Computed values

At the r2SCAN+rVV10 level, the reaction Ge-Ge + CH3OH → Ge-OCH3 + H-Ge of one molecule with one Ge-Ge bond in glassy GeSe (at one 2.72 Å bond picked as typical, with the attacked Ge bonded to 2 Se and 1 Ge, and the leaving Ge to 2 Se and 2 Ge at angles of 114°, 115° and 127° to the bond, in the product) (remark: a learned potential made the glass) shows a Bader charge on Ge at the site of attack of 0.98 e, a q_Bader(leaving Ge) of 0.80 e, a Bader charge of the molecule-derived O of -1.19 e and a Bader charge on the transferred H atom of -0.32 e.
At the r2SCAN+rVV10 level, the reaction Ge-S + H2S → Ge-SH + H-S of one molecule with one Ge-S bond in glassy GeS2 (at one 2.15 Å bond picked for a low transition state, with the attacked Ge bonded to 3 S, and the leaving S to 2 Ge at an angle of 105° to the bond, with the molecule beside it, before it reacts) (remark: a learned potential made the glass) shows a Bader charge on Ge at the site of attack of 1.38 e, a q_Bader(leaving S) of -0.68 e, a Bader charge of the molecule-derived S of 0.02 e and a Bader charge on the transferred H atom of 0.06 e.
At the r2SCAN+rVV10 level, the reaction Ge-Se + NH3 → Ge-NH2 + H-Se of one molecule with one Ge-Se bond in glassy GeSe2 (at one 2.38 Å bond picked as typical, with the attacked Ge bonded to 4 Se, and the leaving Se to 2 Ge at an angle of 80° to the bond, with the molecule beside it, before it reacts) (remark: a learned potential made the glass) shows a Bader charge on Ge at the site of attack of 1.02 e, a q_Bader(leaving Se) of -0.51 e, a Bader charge of the molecule-derived N of -1.19 e and a Bader charge on the transferred H atom of 0.40 e.
At the r2SCAN+rVV10 level, the reaction Ge-O + HBr → Ge-Br + H-O of one molecule with one Ge-O bond in glassy GeO2 (at one 1.76 Å bond picked as typical, with the attacked Ge bonded to 4 O, and the leaving O to 2 Ge at an angle of 116° to the bond, at the transition state) (remark: a learned potential made the glass; the highest of 2 saddles; the attacked bond doesn't fully break) shows a Bader charge on Ge at the site of attack of 2.42 e, a q_Bader(leaving O) of -1.28 e, a Bader charge of the molecule-derived Br of -0.62 e and a Bader charge on the transferred H atom of 0.66 e.